First-principles data

1. In₂H₂FBr₃ in P3m1: PET-MAD-S 1.6+D3(BJ) (machine-learned potential) formation energy -0.67 eV/atom
2. Y₂Au₄In₃ in P-3m1: PBEsol formation energy -0.61 eV/atom
3. Cu₄FeSi₂S₇ in C2: MACE-MPA-0 (machine-learned potential) (remark: not the ground state) formation energy -0.43 eV/atom
4. Sr₂HfPbSe₆ in P4mm: r²SCAN formation energy -1.20 eV/atom
5. MnTiVS₄ in Cm: N12 (remark: doubtful: it includes the strain energy of another functional's geometry) formation energy -0.97 eV/atom
6. K₂PtC₆N₆ in P-31m: LDA (remark: doubtful: it includes the strain energy of another functional's geometry) formation energy 0.05 eV/atom
7. In4AlN3Sb2 in Cm: HSE06 formation energy -0.01 eV/atom
8. AlBN₂ in R3m: PET-OMAD-S (machine-learned potential) formation energy -1.06 eV/atom
9. SnGe3Si6 in Imm2: MACE-MPA-0 (machine-learned potential) formation energy 0.05 eV/atom
10. Mg2Hg2S3Te in R3m: PET-OMat-S (machine-learned potential) formation energy -0.61 eV/atom
11. Ag2MgSnS4 in I-42m: LDA (remark: doubtful: it includes the strain energy of another functional's geometry) formation energy -0.59 eV/atom
12. RuPt₃Al₄ in P4/mmm: PBEsol formation energy -0.92 eV/atom
13. Co8InGaAl6 in Fmmm: r²SCAN (remark: doubtful: it includes the strain energy of another functional's geometry) formation energy -0.38 eV/atom
14. C12H8AgN5O3 in C2: HSE06+D3(BJ) (remark: doubtful: it includes the strain energy of another functional's geometry) formation energy 0.04 eV/atom
15. AgCu₂ in Cmcm: PBEsol formation energy 0.09 eV/atom
16. In₂N in P6₃mc: PET-OMat-S (machine-learned potential) formation energy 0.29 eV/atom
17. HfV₅Cr₂ in I4/mmm: SevenNet-l3i5 (machine-learned potential) formation energy 0.09 eV/atom
18. PtIr₂NiGe₄ in Pm: SOGGA11 formation energy -0.49 eV/atom
19. CsYCl₂Br₂ in R3m: r²SCAN formation energy -2.31 eV/atom
20. Ag4Pt4Bi in I4/mmm: PBEsol formation energy 0.04 eV/atom
21. Pt₂NiAg₃ in C2/m: rVV10 (remark: doubtful: it includes the strain energy of another functional's geometry) formation energy 0.06 eV/atom
22. SnGeTe₃ in P-31m: HSE06 (remark: doubtful: it includes the strain energy of another functional's geometry) formation energy -0.15 eV/atom
23. Ag₂SnBiTe₄ in Imma, Imma order with 62% unlike pairs: r2SCAN-L (remark: doubtful: it includes the strain energy of another functional's geometry) formation energy -0.13 eV/atom
24. Nb₃NiO₈ in Cm: HSE06 (remark: doubtful: it includes the strain energy of another functional's geometry) formation energy -2.49 eV/atom